Computed values

At the r2SCAN meta-GGA level, intermetallic Sr3Pd4Zn2 [#12] shows a volume of 22.8 Å³ per atom.
According to r2SCAN meta-GGA, intermetallic Zr3Pd4Ga4 [#71] has a volume of 17.0 Å³ per atom.